First-principles data

restructured a-InGaZnO4 with OH groups after adsorption of 5.2 HCl molecules per nm², 1.16 nm² cell by r2SCAN+rVV10 (remark: a rebuilt layer, which a real surface needn't reach; one patch of a glass that a learned potential made) → mean Bader charge after the modification (surface Zn bonded to 1 Cl of the added atoms) 1.29 e, mean length of the intact back bonds to O before the modification (surface Zn bonded to 1 Cl of the added atoms) 1.989 Å, mean length of the intact back bonds to O after the modification (surface Zn bonded to 1 Cl of the added atoms) 1.982 Å